HfZrCoNi (Amm2), (110) surface plane, 7.6 Å slab by PBEsol -> surface energy 2.02 J/m2